According to r²SCAN, BaVN3 in P21/m has a real part ε_1 of the complex permittivity for 633 nm light of 5.3 and an imaginary relative permittivity (2nk) at 633 nm of 9.3.
At the r²SCAN level, AgPd3O6 in Cmmm shows a real part ε_1 of the complex permittivity for 633 nm light of 4.8 and an imaginary relative permittivity (2nk) at 633 nm of 16.
At the r²SCAN level, Hf3RhCu2Al3 in P-62m shows a real part ε_1 of the complex permittivity for 633 nm light of 0.73 and an imaginary relative permittivity (2nk) at 633 nm of 19.
According to r²SCAN, Ti2Ta2Mo in C2/m has a real part ε_1 of the complex permittivity for 633 nm light of -2.8 and an imaginary relative permittivity (2nk) at 633 nm of 19.
At the r²SCAN level, KH2C10O8S4 in P-1 shows a real part ε_1 of the complex permittivity for 633 nm light of 4.8 and an imaginary relative permittivity (2nk) at 633 nm of 0.60.
According to r²SCAN, Al2SbO6 in P42/mnm has a real part ε_1 of the complex permittivity for 633 nm light of 1.6 and an imaginary relative permittivity (2nk) at 633 nm of 1.5.
At the r²SCAN level, Sr2AgSn2 in C2/m shows a real part ε_1 of the complex permittivity for 633 nm light of 7.6 and an imaginary relative permittivity (2nk) at 633 nm of 18.
According to r²SCAN, La2RuGe in P21/m has a real part ε_1 of the complex permittivity for 633 nm light of 0.20 and an imaginary relative permittivity (2nk) at 633 nm of 18.